Q: What does r2SCAN give for ZrW2N4 (Pbcn)?
A: The ΔHf is -1.1 eV atom⁻¹.

Task: estimate the r2SCAN+rVV10 result for monoclinic Cs2CdSiSe4 (C2/c).
Answer: ΔHf -1.1 eV atom⁻¹

Q: What does r2SCAN+rVV10 give for orthorhombic NaGa(CN2)2 (Pnma)?
A: The ΔHf is -0.3 eV atom⁻¹.

Task: estimate the r2SCAN result for MoTc3Rh2Si6 (P3).
Answer: ΔHf -0.5 eV atom⁻¹

Q: What does r2SCAN give for monoclinic BiNbO4 (bismuth niobate) (C2/c)?
A: The ΔHf is -2.3 eV atom⁻¹.

Task: estimate the PBEsol result for LiFeP (P4/nmm).
Answer: ΔHf -0.7 eV atom⁻¹

Q: What does r2SCAN give for tetragonal NbV5Si2 (P-4m2)?
A: The ΔHf is -0.5 eV atom⁻¹.

Q: What does r2SCAN give for orthorhombic MoCrAlB2 (Cmcm)?
A: The ΔHf is -0.4 eV atom⁻¹.

Task: estimate the r2SCAN result for Li2ThAs2 (P-3m1).
Answer: ΔHf -1.2 eV atom⁻¹

Q: What does r2SCAN+rVV10 give for orthorhombic BeSiS3 (C222)?
A: The ΔHf is -0.9 eV atom⁻¹.

Task: estimate the r2SCAN result for Ag2MgGeS4 (I-42m).
Answer: ΔHf -0.6 eV atom⁻¹

Q: What does r2SCAN give for orthorhombic Rb2PbO3 (Cmc21)?
A: The ΔHf is -1.3 eV atom⁻¹.

Q: What does r2SCAN+U give for Th2S3-type titanium(III) oxide?
A: The ΔHf is -3.1 eV atom⁻¹.
In the lab, Ti2O3 (R-3c) shows a formation enthalpy of -1520 kJ/mol, or -3.151 eV/atom (298 K).

Task: estimate the r2SCANh result for Ba2Ti2NF9 (P-1).
Answer: ΔHf -3.7 eV atom⁻¹

Q: What does r2SCAN+rVV10 give for cubic Rh3PdIn4 (Im-3m)?
A: The ΔHf is -0.5 eV atom⁻¹.

Q: What does r2SCAN give for GdTaO3 (Amm2)?
A: The ΔHf is -3.2 eV atom⁻¹.